Computed values

When a Mg–Ta defect pair (Mg_Zr–Ta_Zr) in baddeleyite (ZrO2) (charge -2, spin 1/2, about C1 symmetry, nucleus: Zr with 7 O at 2.06 to 2.28 Å, 3.45 Å from the atom with the most spin) is calculated with HSE06 hybrid DFT (remark: hardly checked against measurements for such a metal; the isotropic part is numerically unsure by about 3 MHz; the isotropic part lacks core polarization), the isotropic hyperfine parameter a for zirconium-91 is -11.5 MHz.
We ran PBEsol on HSE06 geometries on C on O's site next to F on O's site in HfZrO4 (Pc) (polar orthorhombic phase, Hf and Zr in alternate (001) planes, charge 0, spin 1/2, on the O site with 1 Hf and 2 Zr at a mean 2.11 Å and the O site with 2 Hf and 2 Zr at a mean 2.19 Å, about C1 symmetry, nucleus: Zr with 6 O at 2.04 to 2.32 Å and 1 C at 2.22 Å, 2.22 Å from the atom with the most spin) (remark: this charge is never the stable one; the isotropic part is numerically unsure by about 3 MHz; the isotropic part lacks core polarization) and found that its isotropic hyperfine parameter a for zirconium-91 is -28.2 MHz.